Calculated properties

titanium silicide (TiSi2) (Fddd), Fe diffusing by the vacancy mechanism, substitutional on the Ti site, paired with a Ti vacancy, a < b < c setting, chemical potentials limited by the elemental phases or spontaneous vacancy formation, competing compounds neglected
functional: PBEsol on r2SCAN geometries
remark: the same calculation in r2SCAN missed its lab check; an upper bound; a lower path may be missing; diffusion in real samples may be far faster
activation energy of diffusion with equilibrium vacancies (Ti-rich): 7.82 eV
activation energy of diffusion with equilibrium vacancies (Si-rich): 5.81 eV

intermetallic NiAl (Pm-3m), Fe diffusing by the vacancy mechanism, substitutional on the Ni site, paired with a Ni vacancy, chemical potentials limited by the elemental phases or spontaneous vacancy formation, competing compounds neglected
functional: RPBE on r2SCAN geometries
remark: the same calculation in r2SCAN missed its lab check; an upper bound; diffusion in real samples may be far faster
activation energy of diffusion with equilibrium vacancies (Ni-rich): 3.56 eV
activation energy of diffusion with equilibrium vacancies (Al-rich): 2.52 eV

intermetallic Al3Sc (Pm-3m), Mo diffusing by the vacancy mechanism, substitutional on the Al site, paired with an Al vacancy, chemical potentials limited by the elemental phases or spontaneous vacancy formation, competing compounds neglected
functional: RPBE on r2SCAN geometries
remark: the same calculation in r2SCAN missed its lab check; diffusion in real samples may be far faster
activation energy of diffusion with equilibrium vacancies (Al-rich): 3.14 eV
activation energy of diffusion with equilibrium vacancies (Sc-rich): 2.56 eV

Cu (Fm-3m), Hf diffusing by the vacancy mechanism, substitutional on the Cu site, paired with V_Cu
functional: RPBE on r2SCAN geometries
remark: the same calculation in r2SCAN missed its lab check on differences between solutes
activation energy of diffusion with equilibrium vacancies: 1.39 eV
activation energy of diffusion at a fixed vacancy concentration: 0.42 eV

TiTaN2 (I41/amd), Co migration by the vacancy mechanism, an ordered alloy, on N's site, paired with a vacancy of N
functional: RPBE on r2SCAN geometries
remark: the same calculation in r2SCAN missed its lab check; diffusion in real samples may be far faster
activation energy of diffusion with equilibrium vacancies (against N2): 3.43 eV

MoSi2 (I4/mmm), Ta migration by the vacancy mechanism, on Mo's site, paired with a vacancy of Mo, rich limits set by the pure elements or spontaneous vacancies, ignoring other compounds
functional: r2SCAN
remark: this method missed its lab check; may not be converged with the cell's size; a structure wasn't relaxed in its final electronic state; an upper bound; diffusion in real samples may be far faster
activation energy of diffusion with equilibrium vacancies (Mo-rich): 10.36 eV
activation energy of diffusion with equilibrium vacancies (Si-rich): 8.95 eV

tantalum silicide (TaSi2) (P6_222), Ni diffusing by the vacancy mechanism, substitutional on the Si site, paired with a Si vacancy, chemical potentials limited by the elemental phases or spontaneous vacancy formation, competing compounds neglected
functional: r2SCAN
remark: this method missed its lab check; diffusion in real samples may be far faster
activation energy of diffusion with equilibrium vacancies (Ta-rich): 2.46 eV
activation energy of diffusion with equilibrium vacancies (Si-rich): 3.15 eV

titanium carbide (TiC) (Fm-3m), Ru diffusing by the vacancy mechanism, substitutional on the Ti site, paired with a Ti vacancy, chemical potentials limited by the elemental phases or spontaneous vacancy formation, competing compounds neglected
functional: RPBE on r2SCAN geometries
remark: the same calculation in r2SCAN missed its lab check; an upper bound; a lower path may be missing; diffusion in real samples may be far faster
activation energy of diffusion with equilibrium vacancies (Ti-rich): 8.45 eV
activation energy of diffusion with equilibrium vacancies (C-rich): 7.94 eV